cubic TiN (#225), in biaxial tension in (110), equal strains in the plane, free along its normal by DFT-r2SCAN (remark: run without spin, though a magnetic state lies lower at the highest stress; past the first instability in r2SCAN) => distance between the Ti-N neighbours that the load stretches most (at 10% biaxial strain) 2.327 Å, distance between the Ti-N neighbours that the load stretches most (at 12% biaxial strain) 2.370 Å, distance between the Ti-N neighbours that the load stretches most (at 14% biaxial strain) 2.412 Å, distance between the Ti-N neighbours that the load stretches most (at 16% biaxial strain) 2.454 Å, distance between the Ti-N neighbours that the load stretches most (at 18% biaxial strain) 2.497 Å, distance between the Ti-N neighbours that the load stretches most (at 20% biaxial strain) 2.539 Å